crystal, space group, system, method, remark, result
Pt2VTeSe5, "Cm, no. 8", -, HSE06, -, net magnetic moment 0.11 μB per atom
La2Pd2O7, "Fd-3m, no. 227", -, PBEsol, doubtful, static dielectric constant 19.6
HgPbTe2, "P-4m2, no. 115", -, PBE0, -, volume 41.5 Å³ per atom
Ti3SeTe5, "P3m1, no. 156", "+4.5% shear, axes [1-100] and [11-20]", LDA, -, density of states within about 0.2 eV of the Fermi level 0.490 states/eV per atom
Ti2RuGe2, P4/mbm, -, PBEsol, -, elastic constant C33 211.2 GPa; elastic constant C44 106.3 GPa; Poisson's ratio (Hill average) 0.271; longitudinal speed of sound in a polycrystal 6.254 km/s; transverse speed of sound in a polycrystal 3.505 km/s; elastic Debye temperature 469.9 K
NbPtS2Se2, Cm, -, BEEF-vdW, doubtful: it includes the strain energy of another functional's geometry, formation energy -0.56 eV per atom
γ-Nb4N3, "I4/mmm, no. 139", +1.5% [110] uniaxial strain, PET-OMat-S (machine-learned potential), -, volume 12.3 Å³ per atom
rutile VO2, P42/mnm, -0.75% uniaxial strain along [110], revTPSS, -, density of states within about 0.2 eV of the Fermi level 0.471 states/eV per atom; spin polarisation near the Fermi level 99.80 %; largest spin moment on one atom 1.049 μB
TiSCl, "C2/m, no. 12", -, rev-vdW-DF2, -, formation energy -1.65 eV per atom
TeI4, I41/amd, "+2.4% biaxial strain in the (001) plane, other dimensions held", rev-vdW-DF2, -, mean electron effective mass 1.24 electron masses
LiZrPt2, "P4/mmm, no. 123", cell parameters taken from LiNbPt2, HSE06, -, calculated band gap 0.00 eV
TiSn3Se8, -, "sheet, uniaxial strain of +0.75% in the sheet plane, transverse to the shortest primitive vector", HSE06, -, lattice constant a 3.752 Å; lattice constant b 13.22 Å; mean distance to the nearest neighbour 2.646 Å; height between the outermost atoms 3.155 Å; shortest distance from Ti to its first shell of neighbours 2.586 Å; longest distance from Ti to its first shell of neighbours 2.609 Å
Si2GeO6, "C2, no. 5", -, rigid-ion Morse (force field), -, volume 13.7 Å³ per atom
Cd7Se6Te, R3m, -, MACE-MPA-0 (machine-learned potential), -, formation energy -0.61 eV per atom
PbBi3O7, "C2221, no. 20", -, MACE-MPA-0 (machine-learned potential), -, lowest optical phonon at the zone centre (negative if imaginary) -59.86 cm⁻¹
VFe2C, Pna21, -0.75% uniaxial strain along [100], PBEsol, -, volume 9.2 Å³ per atom